DFT results

Compound; Symmetry; Case; Method; Remark; Result
Sc3PdGe3; C2/m; -; GGA-PBEsol; -; N(E) within ~0.4 eV of EF 0.493 states/eV per atom
CaPdAs2; P21/m; P substituting for As (4-fold site), 1 in 16; HSE; -; N(E) within ~0.4 eV of EF 0.286 states/eV per atom
rhombohedral MnGa; #166; Mn-site Ti (site 1 of 3), 1 in 13; r²SCAN; doubtful; "N(E) within ~0.4 eV of EF 0.581 states/eV per atom; spin polarization near the Fermi level -44.30 %; total spin magnetic moment of the cell 36.6 Bohr magnetons; maximum local spin moment 3.371 Bohr magnetons"
monoclinic IrGe2; #12; -; GGA-PBEsol; doubtful; N(E) within ~0.4 eV of EF 0.344 states/eV per atom